First-principles data

We ran HSE06 on the (Si_C–Mg_C) defect complex in diamond (carbon) (charge +1, spin 1/2, about Cs symmetry, nucleus: C with 4 C at 1.48 to 1.57 Å, 1.48 Å from the atom with the most spin, mean of 2 alike) (remark: probably depends on the cell's size) and found that its isotropic ¹³C hyperfine coupling constant is -9.68 MHz, its b(¹³C) (where A∥ = a + 2b) is 2.91 MHz, its Voronoi spin population of the atom is 0.012 electrons, its s-orbital spin population in the atom's PAW sphere is -0.001 electrons and its p-orbital spin population in the atom's PAW sphere is 0.006 electrons.